DFT results

According to transition-state theory with Eckart tunneling on ωB97M-V//ωB97X-D3(BJ), the gas-phase reaction MoCp2 + Si(OH)(CH3)(OSiH3)2 → MoH(OSi(CH3)(OSiH3)2)Cp2 (second reactant: a molecular model of a silanol beside a methyl; surface modeled: a low-k organosilicate) (remark: not checked against measurements; needs a change of spin, so may be far slower; another path, which needs no crossing of spins, may set the rate) has a log₁₀ k_∞ at 100 °C (singlet PES, k_∞ in cm³ molec⁻¹ s⁻¹) of -21.2, a log₁₀ k_∞ at 200 °C (singlet PES, k_∞ in cm³ molec⁻¹ s⁻¹) of -20.4, a log₁₀ k_∞ at 300 °C (singlet PES, k_∞ in cm³ molec⁻¹ s⁻¹) of -19.9 and a log₁₀ k_∞ at 400 °C (singlet PES, k_∞ in cm³ molec⁻¹ s⁻¹) of -19.5. According to transition-state theory with Eckart tunneling on r2SCAN-D4//ωB97X-D3(BJ), the gas-phase protolysis HfCl3I + HI → HfCl2I2 + HCl (remark: the same calculation in ωB97M-V missed its lab check on rates) has a common logarithm of the high-pressure limiting rate coefficient in cm³ molecule⁻¹ s⁻¹ at 100 °C of -17.0, a common logarithm of the high-pressure limiting rate coefficient in cm³ molecule⁻¹ s⁻¹ at 200 °C of -16.2, a common logarithm of the high-pressure limiting rate coefficient in cm³ molecule⁻¹ s⁻¹ at 300 °C of -15.6 and a common logarithm of the high-pressure limiting rate coefficient in cm³ molecule⁻¹ s⁻¹ at 400 °C of -15.1. According to transition-state theory with Eckart tunneling on ωB97M-V//ωB97X-D3(BJ), the gas-phase protolysis NbCp(CO)4 + N2H4 → Nb(NH2NH)(CO)4 + CpH (remark: this method missed its lab check on rates) has a common logarithm of the high-pressure limiting rate coefficient in cm³ molecule⁻¹ s⁻¹ at 100 °C of -35.6, a common logarithm of the high-pressure limiting rate coefficient in cm³ molecule⁻¹ s⁻¹ at 200 °C of -31.3, a common logarithm of the high-pressure limiting rate coefficient in cm³ molecule⁻¹ s⁻¹ at 300 °C of -28.4 and a common logarithm of the high-pressure limiting rate coefficient in cm³ molecule⁻¹ s⁻¹ at 400 °C of -26.4. According to transition-state theory with Eckart tunneling on PW6B95-D3(BJ)//ωB97X-D3(BJ), the gas-phase reaction Rh(CH3O)2Cl + CH3OH → Rh(CH3O)3 + HCl (remark: the same calculation in ωB97M-V missed its lab check on rates) has a common logarithm of the high-pressure limiting rate coefficient in cm³ molecule⁻¹ s⁻¹ at 100 °C of -22.2, a common logarithm of the high-pressure limiting rate coefficient in cm³ molecule⁻¹ s⁻¹ at 200 °C of -20.6, a common logarithm of the high-pressure limiting rate coefficient in cm³ molecule⁻¹ s⁻¹ at 300 °C of -19.5 and a common logarithm of the high-pressure limiting rate coefficient in cm³ molecule⁻¹ s⁻¹ at 400 °C of -18.6.